According to DFT (PBEsol), the (010) surface of LiAs in P21/c (10.5 Å film) has a ⟨dNN⟩ of 2.535 Å, a film thickness measured between the outermost atomic centers of 9.341 Å and a minimum distance between any two atoms of 2.358 Å.
According to DFT (PBEsol), a (010)-oriented film of NiAgSe3 (about 12 Å thick (on the ordered crystal's own axes), with Te for the outermost Se) has a ⟨dNN⟩ of 2.405 Å, a thickness between the outermost atoms of 10.73 Å and a dNN between a substituted site and the rest of the film of 2.472 Å.
According to DFT (r2SCAN), the (11-20) surface of CdIn4Sb4S in R3m (6.8 Å film) has a ⟨dNN⟩ of 2.724 Å, a film thickness measured between the outermost atomic centers of 5.253 Å and a minimum distance between any two atoms of 2.443 Å.
According to DFT (r2SCAN), the (100) surface of HfRh2Al5 in I4/mmm (4.1 Å film) has a ⟨dNN⟩ of 2.511 Å, a film thickness measured between the outermost atomic centers of 2.083 Å and a minimum distance between any two atoms of 2.442 Å.
At the DFT (r2SCAN) level, a (0001) slab of Ni2ZnAl2 in P-3m1 (14.6 Å film) shows a ⟨dNN⟩ of 2.412 Å, a film thickness measured between the outermost atomic centers of 12.94 Å and a minimum distance between any two atoms of 2.386 Å.
According to r²SCAN+D3(BJ), a nanosheet of AsP in P2_1/m (4 layers) has a ⟨dNN⟩ of 2.320 Å, a thickness between the outermost atoms of 15.35 Å and an average spacing between adjacent layers of 4.635 Å.
According to DFT (PBEsol), a (101) slab of Ca4Ga2N in I4_1/amd (9.3 Å film) has a ⟨dNN⟩ of 2.434 Å, a film thickness measured between the outermost atomic centers of 9.067 Å and a minimum distance between any two atoms of 2.278 Å.
According to DFT (r2SCAN), a (101) slab of ZrW4Mo5 in P4/mmm (9.3 Å film) has a ⟨dNN⟩ of 2.640 Å, a film thickness measured between the outermost atomic centers of 8.479 Å and a minimum distance between any two atoms of 2.514 Å.
At the DFT (r2SCAN) level, the (100) surface of CaAu4Cd2 in I4/mmm (7.1 Å film) shows a ⟨dNN⟩ of 2.769 Å, a film thickness measured between the outermost atomic centers of 5.793 Å and a minimum distance between any two atoms of 2.670 Å.
According to hybrid DFT (HSE06), the (0001) surface of Y2Se3 in R-3c (9.6 Å film) has a ⟨dNN⟩ of 2.802 Å, a film thickness measured between the outermost atomic centers of 6.511 Å and a minimum distance between any two atoms of 2.736 Å.
At the DFT (PBEsol) level, a (11-20)-oriented film of SrIrNiZn (about 8 Å thick, with Co for the outermost Ir) shows a ⟨dNN⟩ of 2.478 Å, a thickness between the outermost atoms of 6.414 Å and a dNN between a substituted site and the rest of the film of 2.269 Å.
At the DFT (r2SCAN) level, a (100) slab of ZrIrP in Pnma (9.7 Å film) shows a ⟨dNN⟩ of 2.452 Å, a film thickness measured between the outermost atomic centers of 9.321 Å and a minimum distance between any two atoms of 2.289 Å.